[PBEsol] AgIO4 (I-42m, tetragonal), (110)-oriented surface, thickness t = 14.7 Å: computed Eg^dir = 0.635 eV
[PBE0@PBE] scheelite hafnium germanate: computed largest energy gap near the Fermi level = 6.747 eV, computed HOMO-LUMO gap = 6.747 eV
[PW91] boron thiophosphate (BPS4) (I-4, tetragonal), (100)-oriented surface, thickness t = 5.3 Å: ionization energy = 5.93 eV
[HSE06@PBE] ordered Hf0.5Zr0.5O2 (P21/m, monoclinic), (010)-oriented surface, thickness t = 3.6 Å: computed Eg^dir = 5.614 eV